DFT results

## bare Mo(110) versus amorphous Si3N4 with 4.3 NH2 and 4.3 NH per nm², initial uptake of MoO2Br2 after the inhibitor acetylacetone (enol) (100 Pa; a layer with a one-molecule gap in each cell wherever it stays), precursor at 10 Pa
transition-state theory on rev-vdW-DF2//r2SCAN+rVV10 (no better than guessing on published processes) results
remark: this method missed its lab check on sticking probabilities; first steps on ideal surfaces, not a film's selectivity; one patch of a glass that a learned potential made; the slab has a lower form; this approach missed its lab check on selectivity; uptake on Mo(110) may be too high
log10 of the uptake rate ratio of Mo(110) to Si3N4 at 250 °C: 0.0
log10 of the uptake rate ratio of Mo(110) to Si3N4 at 400 °C: 0.1
log10 of the uptake rate ratio of Mo(110) to Si3N4 at 550 °C: 0.3